DFT results

Cl on O's site in amorphous Ga-Zn oxide (Ga:Zn = 1:1), at an O site originally bonded to Ga at 1.84 Å, Ga at 1.89 Å, Zn at 1.91 Å by DD-PBE0 (remark: a learned potential made the glass; not checked against measurements; one site in one model; includes a lasting rearrangement of the glass) → reaction energy for filling the oxygen vacancy with ½Cl2 (charge state 0 → +1, Fermi level at the CBM, negative if favorable) -0.86 eV
chlorine substituting for oxygen in amorphous indium zinc oxide with In:Zn = 1:3, on a host O site, original nearest neighbours Zn (1.92 Å), Zn (2.15 Å), In (2.17 Å) and In (2.43 Å) by DD-PBE0 (remark: a learned potential made the glass; not checked against measurements; one site in one model; includes a lasting rearrangement of the glass) → reaction energy for filling the oxygen vacancy with ½Cl2 (charge state 0 → +1, Fermi level at the CBM, negative if favorable) -1.60 eV, reaction energy for filling the oxygen vacancy with ½Cl2 (charge state +2 → +1, Fermi level at the CBM, negative if favorable) -2.09 eV
Cl_O defect in a-In-Ga-Zn-O with a cation ratio of In:Ga:Zn = 4:1:1, averaged over sites by HISS (remark: a learned potential made the glass; not checked against measurements; the sites that gave a value needn't be typical) → reaction energy for filling the oxygen vacancy with ½Cl2 (charge state +2 → +1, Fermi level at the CBM, negative if favorable) -1.73 eV
Cl_O defect in a-In-Ga-Zn-O with a cation ratio of In:Ga:Zn = 2:1:2, fourfold-coordinated O site, originally 1.88 Å from Zn, 2.07 Å from Ga, 2.16 and 2.34 Å from two In by DD-PBE0 (remark: a learned potential made the glass; not checked against measurements; one site in one model; includes a lasting rearrangement of the glass) → reaction energy for filling the oxygen vacancy with ½Cl2 (charge state 0 → +1, Fermi level at the CBM, negative if favorable) -1.53 eV